Calculated properties

Q: What does LAK on r2SCAN geometries give for a Zn atom (bonded to 4 O; 3.83 Å from the defect) at an O vacancy holding one H (charge -1; as H on metal; the missing O was bonded to 2 In and 2 Zn; nearest metals Zn at 2.1 Å, In at 2.2 Å, In at 2.3 Å, Zn at 2.3 Å and Ga at 3.4 Å) in amorphous InGaZnO4 with a low mass density of 5.24 g cm⁻³ (remark: such values missed their lab check; a learned potential made the glass; it may ionize in a larger cell; metals trap two of the electrons, and in HSE06 such forms are almost never as stable as charge +1)?
A: The ⁶⁷Zn quadrupole coupling constant (C_Q) is -33.1 MHz.

Q: What does r2SCAN with semicore states give for a Zn atom (bonded to 5 O at 2.00 to 2.41 Å) in a-InGaZnO (In:Ga:Zn = 1:1:4) (defect-free, quenched sample 3) (remark: such values missed their lab check; a learned potential made the glass)?
A: The ⁶⁷Zn quadrupole coupling constant (C_Q) is 18.0 MHz.

Task: estimate the HSE06 on r2SCAN geometries result for a Zn atom (bonded to 4 O; 3.52 Å from the defect) at an O vacancy holding one H (charge -1; as H on metal; the missing O was bonded to 3 In; nearest metals In at 2.1 Å, In at 2.1 Å, In at 2.3 Å, In at 3.5 Å and Zn at 3.5 Å) in amorphous ternary oxide containing indium and zinc in a mole ratio of 1 to 5 (remark: such values missed their lab check; a learned potential made the glass; it may ionize in a larger cell; metals trap two of the electrons, and in HSE06 such forms are almost never as stable as charge +1).
Answer: ⁶⁷Zn quadrupole coupling constant (C_Q) 24.1 MHz

Task: estimate the HSE06 on r2SCAN geometries result for a Zn atom (bonded to 4 O; 3.06 Å from the defect) at interstitial H (charge +1; as a hydroxyl; nearest metals Zn at 2.5 Å, Zn at 2.6 Å, In at 2.7 Å, In at 2.8 Å and Ga at 2.9 Å) in a-InGaZnO (In:Ga:Zn = 1:1:2) (remark: such values missed their lab check; a learned potential made the glass; includes a lasting rearrangement of the glass).
Answer: ⁶⁷Zn quadrupole coupling constant (C_Q) 21.4 MHz

Q: What does r2SCAN give for a Zn atom (bonded to 4 O at 1.90 to 2.08 Å) (the lower in coupling of 2 such) in a-InGaZnO (In:Ga:Zn = 2:1:3) (defect-free, quenched sample 1) (remark: such values missed their lab check; a learned potential made the glass; the sign means little, as η is near 1)?
A: The ⁶⁷Zn quadrupole coupling constant (C_Q) is 18.2 MHz and the η_Q is 0.91.

Task: estimate the r2SCAN result for a Zn atom (bonded to 4 O at 1.91 to 1.98 Å) in a-InGaZnO (In:Ga:Zn = 3:1:2) (defect-free, quenched sample 7) (remark: such values missed their lab check; a learned potential made the glass).
Answer: ⁶⁷Zn quadrupole coupling constant (C_Q) 14.2 MHz and η_Q 0.43

Q: What does LAK on r2SCAN geometries give for a Zn atom (bonded to 4 O; 3.40 Å from the defect) at interstitial H (charge -1; as H on metal; nearest metals Zn at 1.7 Å, In at 1.8 Å, Zn at 2.7 Å, Zn at 2.8 Å and Zn at 2.8 Å) in amorphous ternary oxide containing indium and zinc in a mole ratio of 1 to 1 (remark: such values missed their lab check; a learned potential made the glass; usually not the lowest form at this charge)?
A: The ⁶⁷Zn quadrupole coupling constant (C_Q) is 20.2 MHz.

Task: estimate the LAK on r2SCAN geometries result for a Zn atom (bonded to 4 O; 3.00 Å from the defect) at interstitial H (charge -1; as H on metal; nearest metals Zn at 1.7 Å, In at 2.0 Å, In at 2.6 Å, Zn at 3.0 Å and Ga at 3.1 Å) in a-InGaZnO (In:Ga:Zn = 5:1:6) (remark: such values missed their lab check; a learned potential made the glass; usually not the lowest form at this charge).
Answer: ⁶⁷Zn quadrupole coupling constant (C_Q) -17.4 MHz

Q: What does HSE06 on r2SCAN geometries give for a Zn atom (bonded to 4 O; 3.19 Å from the defect) at interstitial H (charge -1; as a hydroxyl; nearest metals Zn at 2.2 Å, Ga at 2.5 Å, Ga at 2.7 Å, In at 2.8 Å and Ga at 3.0 Å) in amorphous In-Ga-Zn oxide (In:Ga:Zn = 1:3:2) (remark: such values missed their lab check; a learned potential made the glass; it may ionize in a larger cell; metals trap two of the electrons, and in HSE06 such forms are almost never as stable as charge +1; includes a lasting rearrangement of the glass)?
A: The ⁶⁷Zn quadrupole coupling constant (C_Q) is 27.3 MHz.

Q: What does r2SCAN with semicore states give for a Zn atom (bonded to 4 O at 1.89 to 2.05 Å) (the higher in coupling of 2 such) in amorphous ternary oxide containing gallium and zinc in a mole ratio of 1 to 1 (defect-free, quenched sample 1) (remark: such values missed their lab check; a learned potential made the glass)?
A: The ⁶⁷Zn quadrupole coupling constant (C_Q) is 23.8 MHz.

Task: estimate the LAK on r2SCAN geometries result for a Zn atom (bonded to 4 O; 3.92 Å from the defect) at interstitial H (charge -1; as H on metal; nearest metals Zn at 1.5 Å, Ga at 2.1 Å, In at 3.3 Å, Zn at 3.4 Å and Ga at 3.5 Å) in a-InGaZnO (In:Ga:Zn = 1:2:1) (remark: such values missed their lab check; a learned potential made the glass; usually not the lowest form at this charge; includes a lasting rearrangement of the glass).
Answer: ⁶⁷Zn quadrupole coupling constant (C_Q) 17.0 MHz

Task: estimate the HSE06 on r2SCAN geometries result for a Zn atom (bonded to 5 O; 3.29 Å from the defect) at interstitial H (charge -1; as H on metal; nearest metals Zn at 1.6 Å, In at 2.0 Å, Zn at 2.3 Å, Zn at 2.8 Å and In at 3.3 Å) in amorphous In-Zn oxide (In:Zn = 1:2) (remark: such values missed their lab check; a learned potential made the glass; usually not the lowest form at this charge).
Answer: ⁶⁷Zn quadrupole coupling constant (C_Q) 12.5 MHz

Q: What does LAK on r2SCAN geometries give for a Zn atom (bonded to 5 O at 1.95 to 2.20 Å) in amorphous ternary oxide containing indium and zinc in a mole ratio of 1 to 3 (defect-free, quenched sample 3) (remark: such values missed their lab check; a learned potential made the glass)?
A: The ⁶⁷Zn quadrupole coupling constant (C_Q) is -18.2 MHz.

Task: estimate the HSE06 on r2SCAN geometries result for a Zn atom (bonded to 5 O; 2.58 Å from the defect) at interstitial H (charge -1; as H on metal; nearest metals Zn at 1.7 Å, In at 1.8 Å, Zn at 2.6 Å, Zn at 3.1 Å and Ga at 3.2 Å) in a-InGaZnO (In:Ga:Zn = 5:1:3) (remark: such values missed their lab check; a learned potential made the glass; usually not the lowest form at this charge).
Answer: ⁶⁷Zn quadrupole coupling constant (C_Q) 19.7 MHz

Task: estimate the r2SCAN result for a Zn atom (bonded to 4 O; 3.07 Å from the defect) at interstitial H (charge +1; as a hydroxyl; nearest metals Zn at 2.4 Å, Zn at 2.5 Å, Zn at 2.7 Å, Ga at 2.9 Å and In at 2.9 Å) in a-InGaZnO (In:Ga:Zn = 1:3:6) (remark: such values missed their lab check; a learned potential made the glass).
Answer: ⁶⁷Zn quadrupole coupling constant (C_Q) 25.9 MHz and η_Q 0.88

Q: What does r2SCAN give for a Zn atom (bonded to 5 O; to 4 O without the defect; 3.63 Å from the defect) at an O vacancy (charge 0; the missing O was bonded to 3 In and 1 Ga; nearest metals Ga at 1.6 Å, In at 1.8 Å, In at 2.4 Å, In at 2.7 Å and In at 3.4 Å) in a-InGaZnO (In:Ga:Zn = 3:1:1) (remark: such values missed their lab check; a learned potential made the glass)?
A: The ⁶⁷Zn quadrupole coupling constant (C_Q) is 25.5 MHz and the η_Q is 0.71.

Task: estimate the r2SCAN result for a Zn atom (bonded to 4 O; 2.42 Å from the defect) at interstitial H (charge +1; as a hydroxyl; nearest metals Zn at 2.4 Å, In at 2.7 Å, In at 2.7 Å, Zn at 2.8 Å and In at 2.9 Å) in amorphous ternary oxide containing indium and zinc in a mole ratio of 2 to 1 (remark: such values missed their lab check; a learned potential made the glass; includes a lasting rearrangement of the glass; the sign means little, as η is near 1).
Answer: ⁶⁷Zn quadrupole coupling constant (C_Q) 21.1 MHz and η_Q 0.94

Q: What does LAK on r2SCAN geometries give for a Zn atom (bonded to 4 O at 1.92 to 2.02 Å) (the higher in coupling of 2 such) in amorphous Ga-Zn oxide (Ga:Zn = 1:2) (defect-free, quenched sample 1) (remark: such values missed their lab check; a learned potential made the glass)?
A: The ⁶⁷Zn quadrupole coupling constant (C_Q) is 18.7 MHz.

Q: What does r2SCAN give for a Zn atom (bonded to 4 O at 1.89 to 2.05 Å) in a-InGaZnO (In:Ga:Zn = 2:1:1) (defect-free, quenched sample 3) (remark: such values missed their lab check; a learned potential made the glass)?
A: The ⁶⁷Zn quadrupole coupling constant (C_Q) is -11.4 MHz and the η_Q is 0.25.

Q: What does HSE06 on r2SCAN geometries give for a Zn atom (bonded to 5 O; 3.48 Å from the defect) at interstitial H (charge +1; as a hydroxyl; nearest metals Ga at 2.4 Å, Ga at 2.5 Å, Ga at 2.8 Å, Ga at 2.8 Å and In at 3.2 Å) in amorphous In-Ga-Zn oxide (In:Ga:Zn = 2:3:1) (remark: such values missed their lab check; a learned potential made the glass)?
A: The ⁶⁷Zn quadrupole coupling constant (C_Q) is 25.3 MHz.

Task: estimate the LAK on r2SCAN geometries result for a Zn atom (bonded to 4 O; 2.71 Å from the defect) at an O vacancy holding one H (charge +1; as H on metal; the missing O was bonded to 2 In and 2 Ga; nearest metals Ga at 1.8 Å, Ga at 2.1 Å, In at 2.5 Å, In at 2.5 Å and Zn at 3.2 Å) in amorphous In-Ga-Zn oxide (In:Ga:Zn = 4:2:3) (remark: such values missed their lab check; a learned potential made the glass; the sign means little, as η is near 1).
Answer: ⁶⁷Zn quadrupole coupling constant (C_Q) 22.2 MHz

Task: estimate the HSE06 on r2SCAN geometries result for a Zn atom (bonded to 4 O at 1.99 to 2.05 Å) in a-InGaZnO (In:Ga:Zn = 2:2:1) (defect-free, quenched sample 7) (remark: such values missed their lab check; a learned potential made the glass).
Answer: ⁶⁷Zn quadrupole coupling constant (C_Q) 13.1 MHz

Q: What does HSE06 on r2SCAN geometries give for a Zn atom (bonded to 5 O; 3.70 Å from the defect) at an O vacancy (charge 0; the missing O was bonded to 3 Ga; nearest metals Ga at 1.5 Å, Ga at 1.9 Å, Ga at 2.5 Å, Ga at 3.1 Å and Ga at 3.5 Å) in amorphous ternary oxide containing gallium and zinc in a mole ratio of 5 to 1 (remark: such values missed their lab check; a learned potential made the glass)?
A: The ⁶⁷Zn quadrupole coupling constant (C_Q) is -22.9 MHz.